[CCSD(T)//ωB97X-D3(BJ)] gas-phase dissociative ionization e⁻ + MgCpCl → MgCl + Cp⁺ + 2 e⁻ (remark: not checked against measurements): thermochemical threshold energy at 0 K = 12.06 eV
[r2SCAN-D4//ωB97X-D3(BJ)] the gas-phase ion-pair formation e⁻ + MoCl(NCMe)2 → MoCl(NCMe)⁻ (rearranged) + MeCN⁺ + e⁻, NCMe: acetonitrile (remark: not checked against measurements): thermochemical threshold energy at 0 K = 12.27 eV
[PBE0-D3(BJ)//ωB97X-D3(BJ)] Pt(OH)⁻ formation by DEA to gaseous Pt(OH)(Me-amd), with Me-amd as the neutral co-fragment, Me-amd: N,N'-dimethylacetamidinato (remark: not checked against measurements): thermochemical threshold energy at 0 K = 2.10 eV
[B2GP-PLYP-D3(BJ)//ωB97X-D3(BJ)] gas-phase process W(CO)4·py + e⁻ → W(CO)4⁻ + py⁺ + e⁻, py: pyridine (remark: not checked against measurements): thermochemical threshold energy at 0 K = 9.10 eV
[ωB97M-V//ωB97X-D3(BJ)] electron ionization of gaseous Cr(C2H4)(CO)4 with neutral loss of Cr(C2H4)(CO)3 to leave CO⁺ and 2 free electrons (remark: not checked against measurements): thermochemical threshold energy at 0 K = 15.72 eV
[B2GP-PLYP-D3(BJ)//ωB97X-D3(BJ)] gas-phase dissociative ionization e⁻ + ScH(NEtMe)2 → ScH(NEtMe) + NEtMe⁺ (rearranged) + 2 e⁻ (remark: not checked against measurements): thermochemical threshold energy at 0 K = 9.09 eV
[CCSD(T)//ωB97X-D3(BJ)] gas-phase dissociative ionization e⁻ + La(SiMe3)Cl2 → LaCl2⁺ + SiMe3 + 2 e⁻ (remark: not checked against measurements): thermochemical threshold energy at 0 K = 8.32 eV
[ωB97M-V//ωB97X-D3(BJ)] gas-phase dissociative electron attachment e⁻ + VCl3(NEt2) → VCl2(NEt2) + Cl⁻ (remark: not checked against measurements; a structure keeps a stray imaginary mode): thermochemical threshold energy at 0 K = -0.45 eV
[CCSD(T)//ωB97X-D3(BJ)] gas-phase ion-pair formation e⁻ + Mg(iPr)2 → Mg(iPr)⁻ + iPr⁺ + e⁻ (remark: not checked against measurements): thermochemical threshold energy at 0 K = 8.59 eV
[PBE0-D3(BJ)//ωB97X-D3(BJ)] gas-phase dissociative ionization e⁻ + LaPhCl2 → LaPhCl + Cl⁺ + 2 e⁻ (remark: not checked against measurements): thermochemical threshold energy at 0 K = 18.25 eV
[CCSD(T)//ωB97X-D3(BJ)] gas-phase dissociative electron attachment e⁻ + Si(SiMe3)F3 → SiF3⁻ + SiMe3 (remark: not checked against measurements): thermochemical threshold energy at 0 K = 1.38 eV
[r2SCAN-D4//ωB97X-D3(BJ)] gas-phase dissociative ionization e⁻ + SnH2(NMe2) → SnH2 + NMe2⁺ (rearranged) + 2 e⁻ (remark: not checked against measurements): thermochemical threshold energy at 0 K = 7.62 eV